1. GaN, Fe incorporated on the Ga sublattice next to Mg incorporated on the Ga sublattice, charge -1, spin 5/2, about Cs symmetry, nucleus: Fe with 4 N at 1.92 to 1.98 Å, part of the defect and with the most spin: PBEsol on HSE06 geometries net spin on the atom (in its Voronoi cell) 3.810 electrons
2. the reaction CF2O* → CF2* + O* on Ir(100): harmonic transition-state theory on rev-vdW-DF2 (remark: this method missed its lab check on barriers) log10 of the forward rate constant in s⁻¹ (200 °C) 7.2, log10 of the forward rate constant in s⁻¹ (300 °C) 8.1, log10 of the forward rate constant in s⁻¹ (400 °C) 8.8, log10 of the backward rate constant in s⁻¹ (300 °C, per site at unit coverages) 5.7, log10 of the reaction probability per collision from the gas (300 °C) -3.3
3. interstitial O near the SiO2/Si0.5Ge0.5(001) interface, with the Si0.5Ge0.5 strained to Si, depth 0.8 Å in Si0.5Ge0.5 (interface 2), 2-fold Si coordination for q = 0, 2-fold for q = -2: HSE06 (remark: one site in one model; the defect moves or rebonds away from this site) net spin moment (charge state 0) 0.00 μB, length of the O atom's shortest bond, to Si (charge state 0) 1.622 Å, intrinsic atomic orbital (IAO) charge of the O atom (charge state 0) -0.90 e
4. the first transition state in the aqueous oxidation of the Ge-H bond of GeH(GeH3)(OH)-H (a cluster model of germanium) by H2O2, 3 further explicit waters, etchant at 1 mol/L, multistep oxidation; at this point: Ge-O forms and 2 H transfers: ωB97M-V/SMD//B3LYP-D4 Ge-H Wiberg bond order (bond to the leaving group) 0.92, intrinsic atomic orbital charge on the central Ge 0.67 e, intrinsic atomic orbital charge on the leaving H -0.13 e, Ge-O Wiberg bond order (forming bond) 0.33
5. polar orthorhombic (Pca21) Hf0.5Zr0.5O2 with Sc on 12.5% of the cation sites and compensating vacancies on 3.12% of the O sites, (001) film at -2% biaxial strain, one quasi-random Hf14Zr14Sc4O62 cell, uniform polarization reversal through the tetragonal structure: r²SCAN (remark: the same calculation in r2SCAN+rVV10 missed its lab check; the polar phase is strongly distorted; real films switch at far lower fields) intrinsic coercive field from the path's steepest slope (forward) 7.2 MV/cm, intrinsic coercive field from the path's steepest slope (backward) 5.9 MV/cm
6. single C atom on a pristine freestanding h-BN monolayer: RPBE-D3(0) on r2SCAN+rVV10 geometries (remark: r2SCAN+rVV10 missed the one such barrier measured; bonds of the sheet break open; partly strain, at r2SCAN+rVV10's lattice constant) energy relative to the free atom (at the transition state for passing through) 0.51 eV
7. ordered Hf0.5Zr0.5O2 in Pc, No. 7, N incorporated on the O sublattice next to W incorporated on the Hf sublattice, polar orthorhombic phase, Hf and Zr in alternate (001) planes, charge -1, spin 1, on the O site with 2 Hf and 2 Zr at a mean 2.19 Å, about C1 symmetry, nucleus: Zr with 7 O at 2.04 to 2.25 Å, 3.44 Å from the atom with the most spin: DD-PBE0 on HSE06 geometries (remark: not checked against measurements) quadrupole coupling eQVzz/h of ⁹¹Zr 18.4 MHz
8. amorphous indium-zinc oxide (2:1 In:Zn), In atom (with a share of the trapped electrons; neighbours O at 2.14, 2.18, 2.21 and 2.33 Å; nearest metal In at 2.94 Å; 1.91 Å from the defect) at an O vacancy (charge 0; the missing O was bonded to 2 In and 1 Zn; nearest metals In at 1.5 Å, In at 1.9 Å, Zn at 2.1 Å, Zn at 3.6 Å and In at 3.6 Å): r2SCAN ΔSCF (remark: not checked against measurements; a learned potential made the glass; includes a lasting rearrangement of the glass) core-level In 3d binding-energy shift (relative to its element's mean in the defect-free film) -0.47 eV
9. model 3 of the SiO2/Si(001) interface, Si vacancy with added H (charge +1; 3.1 Å into the Si from the interface; nearest its centre are H at 0.6 Å, Si at 1.9 Å and Si at 2.1 Å) in a stack: PBEsol on HSE06 geometries (remark: atoms' shifts narrowly missed their lab check; one small model of the interface; atoms move off their sites) initial-state O 1s binding-energy shift caused by the defect (one atom 3.9 Å from the defect's centre) 0.35 eV, initial-state Si 2p binding-energy shift caused by the defect (one atom 4.1 Å from the defect's centre) 0.20 eV, initial-state Si 2p binding-energy shift caused by the defect (one atom 4.2 Å from the defect's centre) 0.29 eV, initial-state O 1s binding-energy shift caused by the defect (one atom 4.2 Å from the defect's centre) 0.41 eV, initial-state Si 2p binding-energy shift caused by the defect (one atom 4.3 Å from the defect's centre) 0.14 eV
10. Ni2Al3 in P-3m1, No. 164, vacancy-assisted Au migration, substitutional on the Ni site, paired with V_Ni: r²SCAN (remark: not checked against measurements; the whole cell distorts, so it may depend on the cell's size; an upper bound; activation energies built on it missed their lab check) migration barrier (along [001]) 2.93 eV, upper bound on the migration barrier (in all three dimensions) 3.00 eV, top of the highest hop in which the guest moves (above the lowest guest-vacancy pair) 2.55 eV
11. ZrB2 in P6/mmm, In migration by the vacancy mechanism, on Zr's site, paired with a vacancy of Zr, rich limits set by the pure elements or spontaneous vacancies, ignoring other compounds: r²SCAN (remark: this method missed its lab check; may not be converged with the cell's size; diffusion in real samples may be far faster) activation energy of diffusion with equilibrium vacancies (Zr-rich) 10.28 eV, activation energy of diffusion with equilibrium vacancies (B-rich) 7.08 eV
12. amorphous multicomponent oxide with In, Ga and Zn cations in a mole ratio of 2:1:1, O atom (bonded to 4 In; 3.37 Å from the defect) at an O vacancy (charge +2; the missing O was bonded to 1 In, 2 Ga and 1 Zn; nearest metals In at 1.9 Å, Ga at 2.2 Å, Zn at 2.2 Å, Ga at 2.3 Å and Zn at 2.9 Å): r²SCAN (remark: such values missed their lab check; a learned potential made the glass; the sign means little, as η is near 1) quadrupole coupling C_Q of ¹⁷O -1.73 MHz, field-gradient asymmetry η 0.94